{"compound": "bare Ru(0001)", "system": "C atom (bonded to H, 2 C and Ru; one of 6 alike) of intact adsorbed RuCp2, coverage 0.99 per nm²", "method": "r2SCAN on r2SCAN+rVV10 geometries", "remark": "partly dissociated, with a bond stretched by over 18%; at best metastable, as a reacted form is lower", "C Bader charge (ground state) [e]": -0.11, "q_Bader(C) with the core hole (hole charge included) [e]": -1.20, "ΔN_Bader of the adsorbate (core-hole state minus ground state, overestimates charge transfer)": 0.87}
{"compound": "SiCl4 adsorbed on bare monoclinic WO3(001)", "system": "coverage 0.92 per nm², intact", "method": "r2SCAN+rVV10", "remark": "not checked against measurements", "binding energy to the surface (negative if bound) [eV]": -0.55}
{"compound": "single gas-phase pair of neutral Rb and Hg atoms", "system": "lowest electronic state found", "method": "scalar-relativistic r2SCAN", "HOMO level at 1.4 Å separation [eV]": -2.52, "HOMO level at 1.5 Å separation [eV]": -2.44, "HOMO level at 1.6 Å separation [eV]": -2.34, "HOMO level at 1.8 Å separation [eV]": -2.14, "HOMO level at 2 Å separation [eV]": -1.97, "HOMO level at 2.2 Å separation [eV]": -1.84}
{"compound": "P42/nmc-phase ZrO2 (tetragonal)", "system": "clamped to the polar phase's (101) plane at +1% biaxial strain, in its own lowest orientation", "method": "r2SCAN+rVV10", "crystal density [g cm⁻³]": 6.037, "effective IR-active phonon frequency [cm-1]": 205}
{"compound": "*Si2H6 + *I → *SiH3SiH2 + *HI over Si-terminated HfSi(210) (cell axes b < c < a)", "method": "harmonic transition-state theory on optB88-vdW//rev-vdW-DF2", "remark": "the same calculation in rev-vdW-DF2 missed its lab check on barriers", "log₁₀(k1/s⁻¹), forward step, per site with θ = 1 for each adsorbed reactant, T = 200 °C": -1.1, "log₁₀(k1/s⁻¹), forward step, per site with θ = 1 for each adsorbed reactant, T = 300 °C": 1.5, "log₁₀(k1/s⁻¹), forward step, per site with θ = 1 for each adsorbed reactant, T = 400 °C": 3.4, "log10 of the reverse rate constant in s⁻¹ at 300 °C, per site at unit coverages": 9.6}
{"compound": "step BH3* + F* → BH2* + HF* on Mo(110) with a preadsorbed F coverage of 10.7 nm⁻²", "system": "1.12 nm² cell", "method": "RPBE//rev-vdW-DF2", "remark": "the layer rearranges into a higher form than its reference, and a lower one may exist; the layer has a lower arrangement that the search missed", "activation energy Ea (reference: reactants adsorbed separately) [eV]": 1.86}
{"compound": "monoclinic InGaZnO4", "space_group": "P2/m", "system": "complex formed by an interstitial F atom and F substituting for O (F_i–F_O), with its cations ordered, in its lowest form at each charge", "method": "DD-r2SCAN", "remark": "not checked against measurements", "P_min (q = 0), lowest principal value of the elastic dipole tensor Pij (P > 0 for expansion) [eV]": 7.0, "P2 (q = 0), elastic dipole tensor eigenvalue with P1 ≤ P2 ≤ P3 (positive for expansion) [eV]": 14.3, "maximum eigenvalue of the elastic dipole tensor Pij for q = 0 (positive = expansive) [eV]": 18.2}
{"compound": "siloxane-bridged α-quartz SiO2(0001) with 1.4 HBr/nm² adsorbed on the bare surface", "system": "1.44 nm² cell", "method": "r2SCAN+rVV10", "remark": "a rebuilt layer, which a real surface needn't reach", "number of severed backbonds in the slab cell": 2}